{"compound": "nitrogen vacancy near the Al₂O₃/GaN(0001) interface", "system": "0.9 Å deep in GaN from interface 2, the N-polar (0001̄) face of GaN in contact with Al₂O₃, coordinated by 1 Al and 3 Ga", "method": "HSE06 hybrid DFT", "remark": "one site in one model; this method missed its lab check", "isotropic Ga-69 hyperfine coupling constant of the atom with the largest spin density, charge state 0 [MHz]": 2442.0}
{"compound": "an O vacancy with added H near the interface of amorphous Al2O3 on amorphous InGa3Zn2O8", "system": "0.8 Å into the amorphous InGa3Zn2O8 from interface 2", "method": "HSE06 hybrid DFT", "remark": "one site in one model; the passivant doesn't stay bonded at the defect; this method missed its lab check", "isotropic Ga-69 hyperfine coupling constant of the atom with the largest spin density, charge state +2 [MHz]": 981.9}
{"compound": "O vacancy with added H near the interface of SiO2 on the polar faces of GaN", "system": "amorphous SiO₂ on GaN(0001) (Ga face), interface no. 1, 0.7 Å from the interface into the SiO₂", "method": "HSE06 hybrid DFT", "remark": "one site in one model; this method missed its lab check", "isotropic Ga-69 hyperfine coupling constant of the atom with the largest spin density, charge state 0 [MHz]": 3095.5}
{"compound": "vacant O site near the boundary between non-crystalline HfO₂ and non-crystalline InGaZnO₄", "system": "a-InGaZnO₄ side, 4.0 Å from interface 1, site with 3 Ga nearest neighbors", "method": "HSE06 hybrid DFT", "remark": "one site in one model; this method missed its lab check", "isotropic Ga-69 hyperfine coupling constant of the atom with the largest spin density, charge state +1 [MHz]": 2966.3}